DFT results

compound  space group  method  result
TiNbB4  Immm  r²SCAN  unscreened free-electron (Drude) plasma energy 6.67 eV; smallest principal Drude plasma energy ħω_p 6.47 eV; lowest bulk plasmon energy 23.09 eV; plasmonic quality factor −ε_1/ε_2 at 633 nm 0.39; solar-weighted absorptance of an optically thick sample 37 %; luminous transmittance of a 10 nm thick film 31 %
Y2SbS  #166  r2SCAN+rVV10  unscreened free-electron (Drude) plasma energy 4.10 eV; smallest principal Drude plasma energy ħω_p 3.94 eV; lowest bulk plasmon energy 15.77 eV; solar-weighted absorptance of an optically thick sample 59 %; luminous transmittance of a 10 nm thick film 53 %; width of the hyperbolic region 0.00 eV
MgIr2Si  #225  r²SCAN  unscreened free-electron (Drude) plasma energy 4.04 eV; lowest bulk plasmon energy 21.25 eV; solar-weighted absorptance of an optically thick sample 49 %; luminous transmittance of a 10 nm thick film 30 %; average interband contribution to Im(ε) in the 800–2500 nm range 26
TaMn2  #227  r²SCAN  unscreened free-electron (Drude) plasma energy 2.51 eV; lowest bulk plasmon energy 21.15 eV; solar-weighted absorptance of an optically thick sample 39 %; luminous transmittance of a 10 nm thick film 15 %; average interband contribution to Im(ε) in the 800–2500 nm range 50
Ta2TeSe2  #11  r²SCAN  unscreened free-electron (Drude) plasma energy 1.59 eV; smallest principal Drude plasma energy ħω_p 1.04 eV; lowest bulk plasmon energy 20.61 eV; solar-weighted absorptance of an optically thick sample 61 %; luminous transmittance of a 10 nm thick film 42 %; width of the hyperbolic region 0.00 eV
SrPt2ZnGa2  #164  r²SCAN  unscreened free-electron (Drude) plasma energy 6.33 eV; smallest principal Drude plasma energy ħω_p 2.65 eV; lowest bulk plasmon energy 13.63 eV; plasmonic quality factor −ε_1/ε_2 at 633 nm 0.34; solar-weighted absorptance of an optically thick sample 34 %; luminous transmittance of a 10 nm thick film 41 %
Sc3Pd12Al  #123  r²SCAN  unscreened free-electron (Drude) plasma energy 3.98 eV; smallest principal Drude plasma energy ħω_p 3.41 eV; lowest bulk plasmon energy 9.08 eV; solar-weighted absorptance of an optically thick sample 44 %; luminous transmittance of a 10 nm thick film 12 %; width of the hyperbolic region 0.00 eV
ZrVRh6  #123  r²SCAN  unscreened free-electron (Drude) plasma energy 5.56 eV; smallest principal Drude plasma energy ħω_p 5.20 eV; lowest bulk plasmon energy 9.74 eV; plasmonic quality factor −ε_1/ε_2 at 633 nm 0.38; solar-weighted absorptance of an optically thick sample 32 %; luminous transmittance of a 10 nm thick film 11 %
La3In4Ga2  #12  r²SCAN  unscreened free-electron (Drude) plasma energy 3.09 eV; smallest principal Drude plasma energy ħω_p 2.97 eV; lowest bulk plasmon energy 12.04 eV; solar-weighted absorptance of an optically thick sample 50 %; luminous transmittance of a 10 nm thick film 27 %; width of the hyperbolic region 0.00 eV
La2Cu4Al3Sn  #115  r²SCAN  unscreened free-electron (Drude) plasma energy 4.48 eV; smallest principal Drude plasma energy ħω_p 3.66 eV; lowest bulk plasmon energy 12.93 eV; plasmonic quality factor −ε_1/ε_2 at 633 nm 0.08; solar-weighted absorptance of an optically thick sample 40 %; luminous transmittance of a 10 nm thick film 28 %
LaSc2O2N  #164  r²SCAN  unscreened free-electron (Drude) plasma energy 3.85 eV; smallest principal Drude plasma energy ħω_p 2.93 eV; lowest bulk plasmon energy 2.85 eV; transparency bandwidth above the plasmon resonance 0.00 eV; plasmonic quality factor −ε_1/ε_2 at 633 nm 1.7; solar-weighted absorptance of an optically thick sample 39 %
Y3Ru3Ge2Si  #189  r²SCAN  unscreened free-electron (Drude) plasma energy 3.04 eV; smallest principal Drude plasma energy ħω_p 1.04 eV; lowest bulk plasmon energy 17.62 eV; solar-weighted absorptance of an optically thick sample 46 %; luminous transmittance of a 10 nm thick film 30 %; width of the hyperbolic region 0.15 eV